orthorhombic TiZr2Pb3O9 in Amm2 was studied in r²SCAN (remark: doubtful), where its electron band mass equals 2.01 mₑ.

hexagonal AlMg4Sr in P-6m2 was studied in SevenNet-l3i5 (machine-learned potential), where its Voigt–Reuss–Hill shear modulus equals 8.96 GPa, its Hill Young's modulus EH equals 24.55 GPa, its stiffness matrix element C11 equals 42.25 GPa, its stiffness matrix element C12 equals 30.35 GPa, its stiffness matrix element C13 equals 21.35 GPa and its stiffness matrix element C33 equals 52.54 GPa.

Within PBEsol, HfNb3O8 in Pmmm (+1.6% biaxial strain in the (001) plane) is found to have a DOS near EF (about ±0.4 eV) of 0.491 states/eV per atom, a strain energy of 9.573 meV/atom and a mean in-plane normal stress in the tension-positive convention of 8.101 GPa.

Cu2ClBr in P3m1 was studied in GFN1-xTB (tight binding) (remark: without LO-TO splitting), where its highest phonon wavenumber at q = 0 (without LO–TO splitting) equals 238 1/cm.

Hf2Ti3N5 in C2/m was studied in PBEsol, where its DOS near EF (about ±0.2 eV) equals 0.396 states/eV per atom.

monoclinic zinc metastannate in C2/m was studied in rigid-ion Morse (force field) (remark: without LO-TO splitting), where its highest phonon wavenumber at q = 0 (without LO–TO splitting) equals 786 1/cm.

Within PET-OMAD-S+D3(BJ) (machine-learned potential), GeSi3O8 in Pmmm (+2.4% biaxial strain in the (001) plane) is found to have a cell volume per atom of 8.5 Å³/atom.

orthorhombic titanium orthosilicate in Cmmm was studied in PBE+U, where its computed lowest direct band-gap energy E_dir equals 1.472 eV.

Within LDA, orthorhombic TiHfCuAs3 in Pmm2 is found to have a formation energy from the elements of -0.65 eV atom⁻¹.

trigonal WHfCN in P3m1 was studied in PBE (remark: doubtful: it includes the strain energy of another functional's geometry), where its formation energy from the elements equals -0.64 eV atom⁻¹.

Within PBEsol, orthorhombic Ti3SrBa2O9 in Amm2 (under biaxial strain of -0.5% in the (001) plane) is found to have a lattice parameter along the a axis of 3.915 angstrom, a length of lattice vector b of 5.579 angstrom, a lattice parameter c of 16.89 angstrom, a crystal density of 5.849 g/cm^3, an average nearest-neighbor distance of 2.067 angstrom and a shortest bond length from O to its first coordination sphere of 1.873 angstrom.

hexagonal manganese diboride in P6/mmm (under biaxial strain of -1.6% in the (0001) plane) was studied in PBEsol, where its DOS near EF (about ±0.4 eV) equals 0.270 states/eV per atom, its largest atomic spin magnetic moment equals 2.070 μ_B, its strain energy equals 7.540 meV/atom and its mean in-plane normal stress in the tension-positive convention equals -9.842 GPa. Experiment gives unstrained MnB2 (P6/mmm) an ordered moment of 2.6 μB (for Mn, 77 K).

Within PBEsol, cubic ordered Mg0.75Cd0.25O in Pm-3m (under biaxial strain of +1% in the (110) plane) is found to have a static εr of 19.7.

Within PBE, Ti2SeS in Imm2 (+1.5% biaxial strain in the (100) plane) is found to have a Fermi velocity averaged over the Fermi surface of 2.201 10⁵ m/s, a strain energy of 5.691 meV/atom and a mean in-plane normal stress in the tension-positive convention of 3.868 GPa.

Within PBEsol, AgPbAs in P42/mmc (at 1.5 GPa) is found to have a cell volume per atom of 26.5 Å³/atom.

Within RPBE, zinc-blende InP in F-43m (-1.2% biaxial strain in the (001) plane) is found to have a computed Eg of 0.78 eV. Experimentally, unstrained InP (sphalerite, F-43m) has a band gap of 1.35 eV (at Γ).

BaCaSi4 in P-3m1 was studied in PET-OMat-S (machine-learned potential), where its bulk modulus B equals 53 GPa.

Within r2SCAN+D3(BJ)-ATM+SOC, AlB5N6 in P3m1 is found to have a cell volume per atom of 10.4 Å³/atom.

Sn5Pb4Si in R3m was studied in r2SCAN+rVV10 (remark: doubtful: it includes the strain energy of another functional's geometry), where its formation energy from the elements equals 0.19 eV atom⁻¹.

Within PBE+U, orthorhombic Co3Ti4NaO12 in Immm is found to have a formation energy from the elements of -2.64 eV atom⁻¹.

In2GaAl2Sb5 in Cm was studied in r²SCAN, where its directionally averaged hole effective mass (harmonic mean) equals 0.115 mₑ.

Within revPBE, α-quartz SiO2 in P3221 (-3% biaxial strain in the (0001) plane, other dimensions held) is found to have a strain energy of 5.795 meV/atom and a mean in-plane normal stress in the tension-positive convention of -2.502 GPa.

rhombohedral CdBaF4 in R-3m was studied in SevenNet-0 (machine-learned potential), where its formation energy from the elements equals -2.96 eV atom⁻¹.

orthorhombic Pb8S2Se3Te3 in Pmm2 (under uniaxial strain of +2% in the [001] direction) was studied in HSE06@PBE, where its computed Eg equals 0.92 eV.

cubic Bi4Ni3O6F6 in I-43m was studied in PBE+U, where its cell volume per atom equals 15.1 Å³/atom.

θ-tantalum nitride in P-6m2 was studied in PBE, where its formation energy from the elements equals -1.13 eV atom⁻¹. In the lab, TaN (hexagonal) shows a formation enthalpy of -251 kJ/mol (298 K).

IrCo3GeSi3 in R3 (at 2.5 GPa) was studied in PBEsol, where its lowest q = 0 optical phonon frequency ν_opt (minus sign if imaginary) equals 143.7 1/cm.

cubic AlV3 in Pm-3n (spin-polarized, FM) was studied in PBE, where its cell volume per atom equals 14.0 Å³/atom.

Within PBE, orthorhombic Al2In3N2Sb3 in Imm2 is found to have a crystal density of 5.521 g/cm^3, an average nearest-neighbor distance of 2.434 angstrom, a lattice parameter along the a axis of 4.001 angstrom, a length of lattice vector b of 4.131 angstrom, a lattice parameter c of 28.81 angstrom and a mean N-site bond distance (CN = 4) of 2.215 angstrom.

Within r²SCAN, CdZn2O3 in P63mc (+2.4% uniaxial strain along [0001]) is found to have a cell volume per atom of 13.2 Å³/atom.

Within r²SCAN, tetragonal NbTiPb2O6 in P4/mmm (remark: doubtful: it includes the strain energy of another functional's geometry) is found to have a formation energy from the elements of -2.38 eV atom⁻¹.

Within LDA, cubic VTl3Se4 in I-43m (under biaxial strain of -4.5% in the (001) plane) is found to have a cell volume per atom of 25.6 Å³/atom.